Simulation summary

the reaction IrF6* → IrF5* + F* on Ir(211) precovered with 3.7 Si per nm², 1.09 nm² cell / harmonic transition-state theory on r2SCAN+rVV10//rev-vdW-DF2 (remark: the same calculation in rev-vdW-DF2 missed its lab check on clean surfaces' barriers; may be too fast, as any rise to the separated fragments isn't counted; further bonds break past the saddle) / log10 of the reaction probability per incident gas molecule at 300 °C: 0.0
reaction Si3H8* → SiH3SiHSiH3* + H* on Si-terminated C54-TiSi2(111) precovered with 3.9 (Cp) per nm², 1.82 nm² cell / harmonic transition-state theory on rev-vdW-DF2 (remark: this method missed its lab check on clean surfaces' barriers; the layer has a lower arrangement that the search missed; the surface itself rearranges; the layer rearranges into a higher form than its reference, and a lower one may exist; the barrier may be too low, as DFT didn't follow the whole path) / base-10 logarithm of the reaction probability per incident gas molecule at 300 °C, if not blocked by the layer: -19.6
reaction MoCp2Cl2* → MoCpCl2* + (Cp)* on Mo(110) precovered with 1.7 (Cp) per nm², 1.75 nm² cell / harmonic transition-state theory on rev-vdW-DF2 (remark: this method missed its lab check on clean surfaces' barriers; the path may rise further; any barrier to entering the layer is left out; only an estimate, as no saddle converged; may be too fast, as any rise to the separated fragments isn't counted) / base-10 logarithm of the reaction probability per incident gas molecule at 300 °C, if not blocked by the layer: 0.0
reaction Ru(C2H5)Cp(CO)2* → Ru(C2H5)Cp(CO)* + CO* on Ru(0001) precovered with 5.0 C2H5 per nm², 1.59 nm² cell / harmonic transition-state theory on optB88-vdW//rev-vdW-DF2 (remark: the same calculation in rev-vdW-DF2 missed its lab check on clean surfaces' barriers; the layer rearranges into a higher form than its reference, and a lower one may exist; the search may have missed a lower arrangement of the layer; any barrier to entering the layer is left out; may be too fast, as any rise to the separated fragments isn't counted) / base-10 logarithm of the reaction probability per incident gas molecule at 300 °C, if not blocked by the layer: -2.3
adsorbed AlH(CH3)2 splitting into adsorbed AlH(CH3) and adsorbed CH3 on the Al-terminated (100) facet of RuAl, precovered with 11.2 CO nm⁻², 1.07 nm² cell / harmonic transition-state theory on rev-vdW-DF2 (remark: this method missed its lab check on clean surfaces' barriers; the layer rearranges into a higher form than its reference, and a lower one may exist; the barrier may be too low, as DFT didn't follow the whole path) / base-10 logarithm of the reaction probability per incident gas molecule at 300 °C, if not blocked by the layer: -20.7
reaction Rh(EtCp)(cod)* → Rh(cyclo[C(CHCH3)CHCHCHCH])(cod)* + H* on Rh(111) precovered with 5.7 NH per nm², 1.57 nm² cell, cod: 1,5-cyclooctadiene / harmonic transition-state theory on r2SCAN+rVV10//rev-vdW-DF2 (remark: the same calculation in rev-vdW-DF2 missed its lab check on clean surfaces' barriers; any barrier to entering the layer is left out; the slab's lower magnetic state isn't used; may be too fast, as any rise to the separated fragments isn't counted) / base-10 logarithm of the reaction probability per incident gas molecule at 300 °C, if not blocked by the layer: -1.6
reaction Co(CO)3(NO)* → Co(CO)2(NO)* + CO* on Co/Si-terminated CoSi(100) precovered with 5.1 CH3 per nm², 1.17 nm² cell / harmonic transition-state theory on RPBE//rev-vdW-DF2 (remark: the barrier may be too high, as the path starts above the reactants' lowest state; the layer rearranges into a higher form than its reference, and a lower one may exist; any barrier to entering the layer is left out; may be too fast, as any rise to the separated fragments isn't counted) / base-10 logarithm of the reaction probability per incident gas molecule at 300 °C, if not blocked by the layer: -17.3
reaction SiH3N(CH3)2* → SiH2N(CH3)2* + H* on Ru/Si-terminated CsCl-type RuSi(110) with 4.1 N(CH3)2 per nm² preadsorbed, 0.97 nm² cell / harmonic transition-state theory on rev-vdW-DF2 (remark: this method missed its lab check on clean surfaces' barriers; the surface itself rearranges; the layer rearranges into a higher form than its reference, and a lower one may exist; an earlier saddle may be higher; may be too fast, as any rise to the separated fragments isn't counted) / base-10 logarithm of the reaction probability per incident gas molecule at 300 °C, if not blocked by the layer: 0.0
Al(CH3)2Cl* → Al(CH3)2* + Cl* on the Al-terminated Al3Ti(110) surface with 3.6 N(CH3)2/nm² preadsorbed, 1.4 nm² cell / harmonic transition-state theory on rev-vdW-DF2 (remark: this method missed its lab check on clean surfaces' barriers; the layer rearranges into a higher form than its reference, and a lower one may exist; any barrier to entering the layer is left out; may be too fast, as any rise to the separated fragments isn't counted) / base-10 logarithm of the reaction probability per incident gas molecule at 300 °C, if not blocked by the layer: -5.4
reaction Ni(tmeda)Cl2* → Ni(CH3N(CH2)CH2CH2N(CH3)CH3)Cl2* + H* on Al/Ni-terminated NiAl(110) precovered with 11.0 H per nm², 1.64 nm² cell, tmeda: tetramethylethylenediamine / harmonic transition-state theory on optB88-vdW//rev-vdW-DF2 (remark: the same calculation in rev-vdW-DF2 missed its lab check on clean surfaces' barriers; any barrier to entering the layer is left out; may be too fast, as any rise to the separated fragments isn't counted) / base-10 logarithm of the reaction probability per incident gas molecule at 300 °C, if not blocked by the layer: -1.1
SiHCl3* dissociation into SiCl3* and H* on the Si-terminated (112) surface of tetragonal WSi2 with 6.4 preadsorbed Br atoms per nm², 1.24 nm² cell / harmonic transition-state theory on RPBE//rev-vdW-DF2 (remark: the layer has a lower arrangement that the search missed; the barrier may be too high, as the path starts above the reactants' lowest state; the surface itself rearranges; the layer rearranges into a higher form than its reference, and a lower one may exist; may be too fast, as any rise to the separated fragments isn't counted) / base-10 logarithm of the reaction probability per incident gas molecule at 300 °C, if not blocked by the layer: -28.7
reaction Cu(hfac)(cod)* → Cu(cyclo[CH2CH2CHCHCH2CHCHCH])(hfac)* + H* on Al-terminated θ-CuAl2(001) precovered with 1.6 hfac per nm², 1.83 nm² cell, cod: 1,5-cyclooctadiene, hfac: hexafluoroacetylacetonate / harmonic transition-state theory on optB88-vdW//rev-vdW-DF2 (remark: the same calculation in rev-vdW-DF2 missed its lab check on clean surfaces' barriers; the barrier may be far too high, as the path may not begin at the reactant's lowest pose; the surface itself rearranges; the layer rearranges into a higher form than its reference, and a lower one may exist; the barrier may be too low, as DFT didn't follow the whole path; may be too fast, as any rise to the separated fragments isn't counted) / base-10 logarithm of the reaction probability per incident gas molecule at 300 °C, if not blocked by the layer: 0.0